fully H-covered Si(110) surface (one terminal H per first-layer Si), band of the rock of CH3 bonded to Si (the highest in wavenumber of 3 such; 3 modes per cell) at the reacting site after the step Si-H* + SiMe3(NMe2) → Si-SiMe3* + HNMe2, supercell cross-section 1.3 nm² | rev-vdW-DF2 (remark: the product may have lower forms) | mean harmonic wavenumber weighted by IR intensity 832 1/cm